First-principles data

- orthorhombic IrSi (space group No. 62), diffusion of interstitial P, host Si pushed off its site and replaced by P in the relaxed initial state: RPBE on rescaled r2SCAN geometries (remark: not checked against measurements; the lowest interstitial has a host atom off its site, which may take a high barrier to reach; in the undisturbed crystal it would dissolve less, bind to vacancies more strongly and perhaps move faster; one hop wasn't confirmed by a DFT saddle, so a barrier may be higher) activation energy for migration along [010] neglecting zero-point energy 1.10 eV, migration energy Em along [010] including r2SCAN ZPE 1.08 eV